Simulation summary

[r²SCAN+rVV10] ZrNb2O7 (P21/c): crystal density = 5.45 g/cm3, energy above the lowest-energy combination of other phases = 13 meV per atom, E_coh = 7.13 eV/atom
[r2SCAN meta-GGA] AlGe4 (#2): calculated band gap = 0.0 eV